First-principles data

- sublimation 1/2 Ga2(tBu)4(CH5N2)2(s) → GaC9H23N2(g) (CH5N2 has SMILES C[N-]N), molecular crystal, space group P21/c, 2 formula units per primitive cell, hypothetical packing copied from the Al analogue, an ordered model of a disordered crystal: rev-vdW-DF2 (remark: this method missed its lab check on differences between like compounds; probably too high, as the crystal has no thermal expansion or disorder) entropy of sublimation at 298 K and 1 bar 233 J/(mol K)
- solid Mg(C5Me5)(C2H12B2N)(thf) (C2H12B2N has SMILES [BH3-][N+]([BH3-])(C)C), molecular crystal, space group P21/c, 4 formula units per primitive cell: rev-vdW-DF2 (remark: this method missed its lab check on differences between like compounds; probably too high, as the crystal has no thermal expansion or disorder) entropy of sublimation at 298 K and 1 bar 246 J/(mol K)